Crystal & Space group & Case & Theory & Remark & Isotropic hyperfine coupling constant a$_{iso}$ for ⁶³Cu [MHz] & Anisotropic part (A∥ − A$_{iso}$)/2 of the ⁶³Cu hyperfine interaction [MHz] \\
\hline
monoclinic HfO2 & P21/c & Sc on Hf's site next to interstitial Cu, charge -1, spin 1/2, about C1 symmetry, nucleus: Cu with 3 O at 1.94 to 2.27 Å, 1 Sc at 2.58 Å and 3 Hf at 2.58 to 2.75 Å, part of the defect and with the most spin & r²SCAN on HSE06 geometries & transition-metal guests' couplings missed their lab check; this charge is never the stable one & 2035 & 44.9 \\